First-principles data

According to r2SCAN, an O atom (bonded to 2 Ga and 2 Zn; 3.71 Å from the defect) at an O vacancy (charge +2; the missing O was bonded to 4 Zn; nearest metals Zn at 2.2 Å, Zn at 2.6 Å, Zn at 3.0 Å, Ga at 3.1 Å and Zn at 3.2 Å) in a-GaZnO (Ga:Zn = 1:2) (remark: such values missed their lab check; a learned potential made the glass) has a NQCC C_Q for ¹⁷O of 1.99 MHz and a quadrupolar asymmetry parameter ηQ of 0.72.